DFT results

Within r2SCAN, LaNi2GaSi (P4/nmm) is found to have a real part of the dielectric constant at a wavelength of 633 nm of -3.5 and an imaginary part of the dielectric function at 633 nm of 14.

Within r2SCAN+rVV10, EuGe2I6 (C2/m) is found to have an abs(CQ) for Ge of 3.17 MHz and a position of the highest-frequency peak in the germanium NQR spectrum of 0.519 MHz.